First-principles data

At the r2SCAN level, hexagonal NiSrO3 shows an electronic dielectric constant of 5.72, a lowest zone-centre optical mode frequency of -46 cm-1 and a maximum zone-center phonon frequency with LO-TO splitting of 680 cm-1.

According to r2SCAN, orthorhombic Na2Si2O5 (Ccc2) has an electronic dielectric constant of 2.24.

At the r2SCAN level, monoclinic ordered Na0.5Li0.5NO3 (P21/c) shows an electronic dielectric constant of 2.37, a lowest optical phonon frequency of 86 cm-1, a maximum zone-center phonon frequency with LO-TO splitting of 1499 cm-1 and an inverse effective dielectric constant (1/ε∞ − 1/ε_0) of 0.271.

At the r2SCAN level, monoclinic NbTaBaO6 (Pc) shows an electronic dielectric constant of 4.68, a lowest zone-centre optical mode frequency of 54 cm-1, a maximum zone-center phonon frequency with LO-TO splitting of 845 cm-1 and a mean wavenumber of the polar vibrational modes of 136 cm-1.